{"compound": "charge-compensated Al/Si co-doped polar orthorhombic HfO₂ (Pca2_1) with Al on 6.25% and Si on 3.12% of cation sites and vacancies on 1.56% of O sites", "system": "fully relaxed, one Hf₂₉Al₂SiO₆₃ special quasirandom structure (SQS), single-domain, x_1 along the long axis and x_3 along P, with P referenced to fluorite", "method": "DFT-LDA", "remark": "not checked against measurements", "piezoelectric coefficient e33 [C/m2]": -1.36, "piezoelectric coefficient e31 [C/m2]": -1.24, "piezoelectric coefficient e32 [C/m2]": -1.58, "piezoelectric coefficient e15 [C/m2]": -0.31, "piezoelectric coefficient e24 [C/m2]": 0.95}
{"compound": "polar orthorhombic (Pca21) ZrO2 with La on 6.25% of the cation sites and compensating vacancies on 1.56% of the O sites", "system": "(001) film at -1% biaxial strain, one quasi-random Zr30La2O63 cell, single domain, axis 1 the long one and 3 along the polarization as counted from fluorite", "method": "DFT-LDA", "remark": "not checked against measurements", "piezoelectric coefficient e33 [C/m2]": -1.63, "piezoelectric coefficient e31 [C/m2]": -0.74, "piezoelectric coefficient e32 [C/m2]": -1.76, "piezoelectric coefficient e15 [C/m2]": -0.07, "piezoelectric coefficient e24 [C/m2]": 0.82}